{"compound": "Cs₂NaScH₆", "space_group": "Fm3̄m, No. 225", "method": "G0W0@r2SCAN", "computed excess of the least direct gap over the band gap by G0W0, before the exciton [eV]": 0.00}
{"compound": "BaMgS₂", "space_group": "Cmcm, No. 63", "method": "G0W0@r2SCAN", "computed excess of the least direct gap over the band gap by G0W0, before the exciton [eV]": 0.14}
{"compound": "AcAlF6", "space_group": "R-3", "method": "G0W0@r2SCAN", "computed excess of the least direct gap over the band gap by G0W0, before the exciton [eV]": 0.00}
{"compound": "Li₃TaS₄", "space_group": "P4̄3m, No. 215", "method": "G0W0@r2SCAN", "computed excess of the least direct gap over the band gap by G0W0, before the exciton [eV]": 0.32}
{"compound": "inverse perovskite LiSrF₃", "method": "G0W0@r2SCAN", "computed excess of the least direct gap over the band gap by G0W0, before the exciton [eV]": 0.08}
{"compound": "cubic perovskite CsCaF3", "space_group": "Pm-3m", "method": "G0W0@r2SCAN", "computed excess of the least direct gap over the band gap by G0W0, before the exciton [eV]": 0.00}
{"compound": "K₂HfS₃", "space_group": "Cmc2₁, No. 36", "method": "G0W0@r2SCAN", "computed excess of the least direct gap over the band gap by G0W0, before the exciton [eV]": 0.00}
{"compound": "CsK2BO3", "space_group": "Pmmn", "method": "G0W0@r2SCAN", "computed excess of the least direct gap over the band gap by G0W0, before the exciton [eV]": 0.14}
{"compound": "LuYAl2O6", "space_group": "P21/m", "method": "G0W0@r2SCAN", "computed excess of the least direct gap over the band gap by G0W0, before the exciton [eV]": 0.05}
{"compound": "Ba₄O₃(OH)₂", "space_group": "P3̄m1, No. 164", "method": "G0W0@r2SCAN", "computed excess of the least direct gap over the band gap by G0W0, before the exciton [eV]": 0.00}
{"compound": "KVMoO₆", "space_group": "Pnma, No. 62", "method": "G0W0@r2SCAN", "computed excess of the least direct gap over the band gap by G0W0, before the exciton [eV]": 0.02}
{"compound": "MgSiF₆", "space_group": "I4/m, No. 87", "method": "G0W0@r2SCAN", "computed excess of the least direct gap over the band gap by G0W0, before the exciton [eV]": 0.00}
{"compound": "LiB3O5", "space_group": "Pna21", "method": "G0W0@r2SCAN", "computed excess of the least direct gap over the band gap by G0W0, before the exciton [eV]": 0.00}
{"compound": "ordered Ba₀.₈Ca₀.₂S", "space_group": "R3̄m, No. 166", "method": "G0W0@r2SCAN", "computed excess of the least direct gap over the band gap by G0W0, before the exciton [eV]": 0.29}
{"compound": "K₂HfCl₆", "space_group": "R3̄, No. 148", "method": "G0W0@r2SCAN", "computed excess of the least direct gap over the band gap by G0W0, before the exciton [eV]": 0.00}